{"compound": "orthorhombic LuOsB2", "space_group": "Pnma", "system": "r2SCAN-optimized geometry with lattice parameters b < a < c", "method": "HSE06", "mean Fermi velocity [×10⁵ m/s]": 3.00}
{"compound": "orthorhombic Ca2Hg", "space_group": "Pnma", "system": "r2SCAN-optimized geometry with lattice parameters b < a < c", "method": "PBEsol", "mean Fermi velocity [×10⁵ m/s]": 3.41}
{"compound": "cubic Li2AgSn", "space_group": "Fm-3m", "system": "after r2SCAN structural relaxation", "method": "r²SCAN + spin-orbit coupling", "remark": "the lattice has imaginary phonons at 295 K in one or more functionals", "mean Fermi velocity [×10⁵ m/s]": 10.8}
{"compound": "hexagonal MgNi3B2", "space_group": "P6422", "system": "after r2SCAN structural relaxation", "method": "LAK", "mean Fermi velocity [×10⁵ m/s]": 2.85}
{"compound": "aurostibite (AuSb2)", "system": "after r2SCAN structural relaxation", "method": "r2SCAN", "mean Fermi velocity [×10⁵ m/s]": 8.04}
{"compound": "orthorhombic CaPdIn", "space_group": "Pnma", "system": "r2SCAN-optimized geometry with lattice parameters b < a < c", "method": "r²SCAN + spin-orbit coupling", "mean Fermi velocity [×10⁵ m/s]": 6.37}
{"compound": "tetragonal Pt5HgP", "space_group": "P4/mmm", "system": "after r2SCAN structural relaxation", "method": "HSE06", "mean Fermi velocity [×10⁵ m/s]": 7.72}
{"compound": "orthorhombic Y2Ir3Si5", "space_group": "Ibam", "system": "relaxed using the r2SCAN functional, c the shortest axis and b the longest", "method": "r²SCAN + spin-orbit coupling", "mean Fermi velocity [×10⁵ m/s]": 3.13}
{"compound": "tetragonal RbAgF3", "space_group": "I4/mcm", "system": "after r2SCAN structural relaxation", "method": "LAK", "mean Fermi velocity [×10⁵ m/s]": 4.41}
{"compound": "hexagonal LaMg2Cu9", "space_group": "P63/mmc", "system": "after r2SCAN structural relaxation", "method": "PBEsol", "mean Fermi velocity [×10⁵ m/s]": 4.65}
{"compound": "hexagonal Y2RhSi3", "space_group": "P63/mmc", "system": "after r2SCAN structural relaxation", "method": "HSE06", "mean Fermi velocity [×10⁵ m/s]": 5.76}
{"compound": "tetragonal SrPt2Cd4", "space_group": "P42/mnm", "system": "after r2SCAN structural relaxation", "method": "HSE06", "mean Fermi velocity [×10⁵ m/s]": 10.3}
{"compound": "orthorhombic Nb4V2Si5", "space_group": "Ibam", "system": "relaxed using the r2SCAN functional, c the shortest axis and b the longest", "method": "HSE06", "mean Fermi velocity [×10⁵ m/s]": 3.47}
{"compound": "tetragonal BaNi2P2", "space_group": "I4/mmm", "system": "after r2SCAN structural relaxation", "method": "r2SCAN", "mean Fermi velocity [×10⁵ m/s]": 5.33}
{"compound": "hexagonal LaMgAg", "space_group": "P-62m", "system": "after r2SCAN structural relaxation", "method": "r²SCAN + spin-orbit coupling", "mean Fermi velocity [×10⁵ m/s]": 3.39}
{"compound": "rhombohedral TaBe3", "space_group": "R-3m", "system": "after r2SCAN structural relaxation", "method": "r²SCAN + spin-orbit coupling", "mean Fermi velocity [×10⁵ m/s]": 4.65}